Computed values

At the r2SCAN level, HfRhAs in Pnma shows a shear modulus of 86 GPa and a Young's modulus of 224 GPa.
According to r2SCAN, intermetallic Zr2Ir2Sn in Immm, orthorhombic has a shear modulus of 31 GPa and a Young's modulus of 87 GPa.
At the r2SCAN level, ThCr2Si2-type LuIr2Si2 in I4/mmm shows a shear modulus of 111 GPa and a Young's modulus of 281 GPa.
According to r2SCAN, intermetallic Mn2RuPd in Fm-3m, cubic has a shear modulus of 48 GPa and a Young's modulus of 132 GPa.
According to r2SCAN, the iron nickel silicide Fe3Ni3Si2 in R3m, rhombohedral has a shear modulus of 63 GPa and a Young's modulus of 173 GPa.
According to r2SCAN, intermetallic Ti3Re4Ni2 in I4/mmm, tetragonal has a shear modulus of 115 GPa and a Young's modulus of 300 GPa.
At the PBE level, intermetallic DyAu2Ga in P2_1/c, monoclinic shows a shear modulus of 32 GPa and a Young's modulus of 88 GPa.
According to r2SCAN+rVV10, PtSi2As2 in Cc has a shear modulus of 78 GPa and a Young's modulus of 194 GPa.